DFT results

Within PBEsol, the (111) surface of Hf3Si in #221 (slab thickness = 4.9 Å) is found to have a WF of 4.21 eV.

ordered MoTe1.25S0.75 in #8 was studied in HSE06, where its computed band-gap energy equals 1.32 eV.

Within PBEsol, the (100) surface of Nb8Co in #139 (slab thickness = 19.2 Å) is found to have a surface formation energy of 2.80 J/m².

Within HSE06, an yttrium substitutional on hafnium (next to 9 Hf, 1 Mo and 4 Pd) in Hf4MoPd in #123 (1 out of 16) (remark: doubtful: it includes the strain energy of another functional's geometry) is found to have a substitutional energy of 0.17 eV.

V3WB8 in #191 was studied in HSE06 (remark: doubtful: it includes the strain energy of another functional's geometry), where its ΔH_mix relative to VB2 (P6/mmm) and WB2 (P6/mmm) equals -7.514 meV per atom.

Within PET-MAD-S 1.6 (machine-learned potential), I substituting for Te in Sn3Te in P4/mmm (1 in 8) is found to have a substitutional energy of 0.11 eV.

Within r²SCAN, α-MnSO4 is found to have an average electron effective mass of 1.65 m0.

Experimentally, bulk Li2WO4 (R-3) has an optical gap of 4.1 eV (direct-transition Tauc fit, Kubelka-Munk Tauc plot). Within sX-LDA, the (001) surface of Li2WO4-IV (slab thickness = 12.5 Å) is found to have a computed band-gap energy of 5.07 eV.

As measured, ZnSe (F-43m) has an electron affinity of 4.09 eV (300 K). The (11-20) surface of ZnSe in #160 (slab thickness = 6.0 Å) was studied in r²SCAN, where its electron affinity equals 3.41 eV.

A lead substitutional on copper in CaCu2O3 in #59 (1 out of 16) was studied in PBEsol (remark: doubtful), where its substitutional energy equals 0.20 eV.

TiRh2Pd in #123 was studied in PBEsol, where its electronic DOS in a window of about ±0.4 eV centered on the Fermi energy equals 0.811 states/eV per atom.

When MgCu2SiS4 (Pmn21) is measured, the band gap is 3.2 eV (orthorhombic). wurtzite-stannite MgCu2SiS4 was studied in HSE06, where its computed largest gap near E_F equals 3.124 eV and its computed energy gap between occupied and unoccupied states equals 3.124 eV.